DFT results

the reaction Rh(acac)(cod)* → Rh(cyclo[CH2CH2CHCHCH2CHCHCH])(acac)* + H* on Rh(111) precovered with 11.4 Al per nm², 1.57 nm² cell, acac: acetylacetonate, cod: 1,5-cyclooctadiene by harmonic transition-state theory on rev-vdW-DF2 (remark: this method missed its lab check on clean surfaces' barriers; a bond is so stretched that an adsorbate may be little more than its pieces; the layer has a lower arrangement that the search missed; the search may have missed a lower arrangement of the layer; may be too fast, as any rise to the separated fragments isn't counted) → log10 of the forward rate constant in s⁻¹ at 200 °C 0.1, log10 of the forward rate constant in s⁻¹ at 300 °C 2.3, log10 of the forward rate constant in s⁻¹ at 400 °C 3.9